Calculated properties

Within HSE, a Ni<sub>Al</sub> center in wurtzite aluminum nitride (neutral, 3 unpaired electrons) is found to have a Ni–N distance to the 3 nearest N neighbors of 1.93 angstrom, a force constant k of the Ni–N stretch (3 nearest N atoms) of 7.1 eV/Å², a 4th shortest Ni–N interatomic distance of 1.95 angstrom and a Ni–N stretching force constant for the 4th nearest N atom of 6.4 eV/Å².